Simulation summary

With PBE0-D3(BJ)//ωB97X-D3(BJ), we obtain for the gas-phase ion-pair formation e⁻ + 4-FC6H4NH2 → C6H4F⁺ (SMILES Fc1cc[c]cc1) + NH2⁻ + e⁻ (parent molecule: 4-fluoroaniline) (remark: not checked against measurements) a thermochemical threshold energy at 0 K of 12.44 eV.
With CCSD(T)//ωB97X-D3(BJ), we obtain for the gas-phase dissociative ionization e⁻ + AlMe2(OMe) → AlMe2⁺ + OCH3 + 2 e⁻ (remark: not checked against measurements) a thermochemical threshold energy at 0 K of 11.26 eV.
Calculations on the gas-phase ion-pair formation e⁻ + AlMe3(PH3) → AlMe3⁻ + PH3⁺ + e⁻ with B2GP-PLYP-D3(BJ)//ωB97X-D3(BJ) (remark: not checked against measurements) yield a thermochemical threshold energy at 0 K of 10.25 eV.
Calculations on the gas-phase dissociative ionization e⁻ + SiCl(NMe2) → SiCl⁺ + NMe2 + 2 e⁻ with ωB97M-V//ωB97X-D3(BJ) (remark: not checked against measurements) yield a thermochemical threshold energy at 0 K of 11.20 eV.
With B2GP-PLYP-D3(BJ)//ωB97X-D3(BJ), we obtain for the gas-phase dissociative ionization e⁻ + Zn(CH2SiMe3)Cl → ZnCl + CH2SiMe3⁺ (rearranged) + 2 e⁻ (remark: not checked against measurements) a thermochemical threshold energy at 0 K of 9.68 eV.
Calculations on the gas-phase ion-pair formation e⁻ + SiF4(PMe3) → SiF3(PMe3)⁺ + F⁻ + e⁻ with ωB97M-V//ωB97X-D3(BJ) (remark: not checked against measurements) yield a thermochemical threshold energy at 0 K of 8.07 eV.
Calculations on the Sn(CF₃)⁺ + H + 2e⁻ channel in electron ionization of gaseous SnH(CF₃) with ωB97M-V//ωB97X-D3(BJ) (remark: not checked against measurements) yield a thermochemical threshold energy at 0 K of 10.28 eV.
With B2GP-PLYP-D3(BJ)//ωB97X-D3(BJ), we obtain for the gas-phase ion-pair formation e⁻ + GaMe2(OPh) → GaMe2⁺ + OPh⁻ + e⁻ (remark: not checked against measurements) a thermochemical threshold energy at 0 K of 7.20 eV.